Computed values

formula & case & theory & remark & spin population summed over all Hf atoms [electrons] & spin population summed over all Li atoms [electrons] & spin population summed over all O atoms [electrons] & spin population summed over all Sr atoms [electrons] \\
\hline
monoclinic hafnium oxide & nearest-neighbor $\mathrm{Sr_{Hf}}$–$\mathrm{Li_{i}}$ pair, charge 0, spin 1/2, about C1 symmetry & DD-PBE0 on HSE06 geometries & this charge is never the stable one & -0.03 & 0.00 & 1.02 & 0.01 \\